Simulation summary

Ru6Pt (R-3m), (0001) surface, 15.4 Å film; r2SCAN+SOC; work function 5.07 eV
MgHfZrZn (P4mm, no. 99), (110) surface, 10.9 Å film; r2SCAN+SOC; work function 3.82 eV
CrRh (P4/mmm), (110) surface, 5.5 Å film; GGA-PBEsol (remark: doubtful); work function 4.81 eV
ZrCu2Zn (Fm-3m), (110) surface, 6.5 Å film; WC; work function 3.71 eV
Rh3Co7 (Amm2), (010) surface, 12.8 Å film; r²SCAN; work function 4.26 eV
FeNiZn2 (P4/mmm), (110) surface, 3.7 Å film; r²SCAN; work function 4.40 eV
NiAs-type IrSb, (112̄0) surface, 8.0 Å film; r²SCAN; work function 5.04 eV
Sc2PtPdGa4, (010) film, about 8 Å thick (on the ordered crystal's own axes), with In for the outermost Ga; HISS (remark: doubtful); work function 4.51 eV
V₃C (Pnma, no. 62), (010) surface, 16.4 Å film; r2SCAN+rVV10; work function 4.08 eV
Sc₂Co₃Al (P6₃/mmc, no. 194), (101̄0) surface, 4.3 Å film; HSE (remark: doubtful); work function 3.39 eV
TaS2, sheet; vdW-DF-cx (remark: doubtful: the cell's symmetry or starting geometry may have kept it from a lower structure); work function 6.07 eV
NiAl₅ (P3̄m1, no. 164), (101̄0) surface, 7.3 Å film; MS0; work function 4.22 eV
MnCoGe (P6₃/mmc, no. 194), (101̄0) surface, 13.9 Å film; HISS (remark: doubtful); work function 4.80 eV
CoPdGe2Si2 (R3m), (11-20) surface, 4.0 Å film; r2SCAN+rVV10; work function 4.62 eV
PtAl4Ge (P4/mmm), (101) surface, 10.3 Å film; HISS+SOC (remark: doubtful); work function 4.00 eV
InVSe₂ (P6̄m2, no. 187), (112̄0) surface, 6.6 Å film; HISS; work function 5.02 eV
Mg₂HfZn₃, (101) surface slab, about 12 Å thick ({310} on the underlying cubic axes), with Li for the outermost Mg; r²SCAN; work function 3.68 eV
WMoGe₂Si₂ (Amm2, no. 38), (010) surface, 4.6 Å film; GGA-PBEsol; work function 4.49 eV
Y₂ScRh₃ (P4/mmm, no. 123), (101) surface, 9.4 Å film; GGA-PBEsol; work function 3.15 eV
TiV₃ (Cmcm, no. 63), (001) surface, 6.3 Å film; HSE; work function 4.78 eV
CuSn₂ (Pnma, no. 62), (001) surface, 11.7 Å film; HSE; work function 4.56 eV
Ta₅Mo₄ (I4/mmm, no. 139), (110) surface, 13.6 Å film; HSE; work function 4.84 eV
PdZn5 (Amm2), (010) surface, 4.2 Å film; GGA-PBEsol; work function 4.24 eV
Fe₃Si₄ (C2/m, no. 12), (010) surface, 7.2 Å film; GGA-PBEsol; work function 4.78 eV
Ta₂Pd (Fmmm, no. 69), (100) surface, 12.7 Å film; HSE12; work function 3.86 eV
Ba₆CaMg (I4/mmm, no. 139), (100) surface, 15.9 Å film; LDA; work function 1.05 eV
NbPt, (100) surface slab, about 9 Å thick, with V for the outermost Nb; HSE (remark: doubtful); work function 4.35 eV
β-molybdenum digermanide (I4/mmm, no. 139), (100) surface, 6.6 Å film; HSE; work function 4.70 eV
MnNiN2 (I-42d), (110) surface, 6.0 Å film; HSEsol; work function 5.32 eV
Ti₂V₂Mn (I4/mmm, no. 139), (110) surface, 8.5 Å film; r²SCAN; work function 4.70 eV
Mg3Y3Ir2Au, (10-10) film, about 13 Å thick (on the ordered crystal's own axes); HSE; work function 2.91 eV
BaPdAs, (11-20) film, about 9 Å thick, with Co for the outermost Pd; GGA-PBEsol; work function 3.14 eV